DFT results

Crystal & Space group & Case & Method & Remark & EA [eV] & measured \\
\hline
ordered CdS₀.₅Te₀.₅(11-20) surface & R3m & 8.7 Å film & DFT (LDA) & - & 4.5 & - \\
TlSe-type TlInTe2 & I4/mcm & (101) surface, 8.1 Å film & DFT (LDA) & - & 4.2 & - \\
cassiterite (SnO₂) & - & (101) face, 5.3 Å film & DFT (LDA) & - & 6.6 & SnO2 (P42/mnm): electron affinity = 4.8 eV \\
Ba₃MoO₆(010) surface & C2/m & 9.1 Å film & DFT (r2SCAN) & doubtful: the cells may differ in a second way, such as a distortion that only some of them made, so their differences needn't come from the stated change & 2.8 & - \\
CuIrS₂(110) surface & P2₁/m & 12.2 Å film & DFT (r2SCAN) & - & 4.5 & - \\
K₂LiScCl₆(100) surface & I4/m & 13.8 Å film & r2SCAN+rVV10 & - & 3.7 & - \\
YAlCO & R-3m & (11-20) surface, 5.2 Å film & DFT (PBEsol) & - & 3.0 & - \\
KGdTe₄(100) surface & P4/nbm & 10.1 Å film & hybrid DFT (HSE06) & - & 3.6 & - \\
PbClI & P4/nmm & (100) surface, 7.1 Å film & hybrid DFT (HSE06) & - & 4.0 & - \\
RbGaSbH & P3m1 & (11-20) surface, 4.4 Å film & DFT (PBEsol) & - & 2.7 & - \\
V3Se4 & C2/m & (110) surface, 6.4 Å film & DFT (r2SCAN) & not the ground state & 4.8 & - \\
CdZn₂Te₃(100) surface & Cmc2₁ & 6.6 Å film & DFT (r2SCAN) & - & 3.4 & - \\